[PET-OMAD-S (machine-learned potential)] SrZrCu2Zn2 [P-3m1]: E_form = -0.2 eV atom⁻¹
[PBEsol+SOC] rhombohedral Cu2Ga2O5 [R3m]: magnetization M = 0.2 μB/atom
[PBEsol] monoclinic Na2PbGeSe4 [Cm], (010)-plane biaxial strain: +0.75% (remark: without LO-TO splitting): highest-frequency Γ mode without LO–TO splitting = 263 1/cm
[GFN1-xTB (tight binding)] cubic GeSi7 [P-43m], [111] axis strained by +2.4%, remaining dimensions unchanged: calculated energy gap = 0.2 eV